Calculated properties

formula & space group & case & theory & result & experiment \\
\hline
Ba2 H2 O4 & P2$_1$/c & - & r2SCAN meta-GGA & hole self-trapping energy 1.09 eV; hole polaron level depth (ε$_{pol}$ − E$_{VBM}$) 2.38 eV; depth of the self-trapped hole level on O 2.38 eV & - \\
Nb3VCo2Ni2Sn4 & Cmm2 & - & r2SCAN meta-GGA & mass density 8.24 g/cm^3; ΔE vs. competing phases 43 meV per atom; cohesive energy 4.85 eV/atom; total DOS at the Fermi energy 0.33 per eV per atom & - \\
15R-silicon carbide & - & - & r2SCAN meta-GGA & shear modulus G 203 GPa; Young's modulus of elasticity 469 GPa & Young's modulus 442 GPa (15R, single crystal, 298 K, nanoindentation, Lely platelet); SiC (hexagonal (α)): shear modulus 192 GPa (ceramic, 293 K, high purity, hot-pressed powder) \\
Ag4(SO4)Te & P213 & N on O's site & r²SCAN, against HSE06's band edges & depth of the donor charge transition level from the CBM 1.26 eV; distance of the deepest charge transition level from the closer band edge 0.55 eV; E$_A$ − E$_V$ of the dopant 1.28 eV & - \\
LiCuSi2B12 & R3m & - & HSE06 hybrid DFT & calculated direct gap E$_g$^dir 2.17 eV & - \\
(010)-oriented Br18 Cs6 Na1 Pb5 surface & P-1 & - & r²SCAN+rVV10 & surface energy 0.2 J m-2 & - \\
F1 Na3 S1 & Pnma & - & r2SCAN meta-GGA & mass density 2.33 g/cm^3; cohesive energy 3.33 eV/atom & - \\
La1 Mo2 N9 W4 & Amm2 & - & r2SCAN meta-GGA & mass density 10.21 g/cm^3; ΔE vs. competing phases -39 meV per atom; cohesive energy 6.43 eV/atom; total DOS at the Fermi energy 0.10 per eV per atom & - \\